Computed values

crystal; space group; system; method; remark; result
tetragonal ZnBe3Se4; I-42m, No. 121; temperature: 300; Boltzmann equation in r²SCAN; -; "r2SCAN BTE lattice thermal conductivity at 300 K, averaged over x, y and z 25.81 W/(m·K); lowest principal lattice thermal conductivity at 300 K from the phonon Boltzmann equation with r2SCAN force constants 25.26 W/(m·K); κ_ph anisotropy ratio (max/min, 300 K, r2SCAN-BTE) 1.03; mode-averaged phonon linewidth normalized by frequency at 300 K with the r2SCAN meta-GGA 0.5 %"
orthorhombic Ti4Al2CO; Pmma, No. 51; temperature: 300, grain: 20; Boltzmann equation in r²SCAN; "without scattering by electrons; metallic, and in good metals electrons carry most of the heat; the lattice part leaves out scattering by electrons, so may be too high"; "r2SCAN BTE lattice thermal conductivity at 300 K, averaged over x, y and z 20.49 W/(m·K); lowest principal lattice thermal conductivity at 300 K from the phonon Boltzmann equation with r2SCAN force constants 17.01 W/(m·K); κ_ph anisotropy ratio (max/min, 300 K, r2SCAN-BTE) 1.53; direction-averaged κ_L (r2SCAN, 300 K, 20 nm grains) 7.25 W/(m·K)"